Computed values

Crystal, Space group, System, Functional, N(E) within ~0.4 eV of EF [states/eV per atom]
tetragonal In4Mg9, No. 87, "gold-for-magnesium substitution (site 3 of 3), 1 out of 27", DFT (PBEsol), 0.384